Calculated properties

When the etch step (*Si)2SiF2 + HF(g) + NH3(g) → (*Si)SiF3 + *SiH + NH3(g) (HF breaking the Si-Si back bond, with NH3 as the proton's relay; once the site has reacted with 1 HF) on Si(100)-(2×1), with one H on each dimer atom (1.18 nm² cell) is calculated with r2SCAN+rVV10, the length of the Si–F bond formed in the reaction, in the product geometry is 1.59 Å and the length of the Si–H bond formed in the reaction, in the product geometry is 1.49 Å.

When the etch step (*O)3SiCl + HF(g) + NH3(g) → (*O)3SiF + HCl(g) + NH3(g) (HF replacing Cl, with NH3 as the proton's relay) on α-cristobalite SiO2(101) with 4.9 Cl per nm² (1.63 nm² cell) is calculated with r2SCAN+rVV10, the r(Si–F) (newly formed bond, product) is 1.57 Å.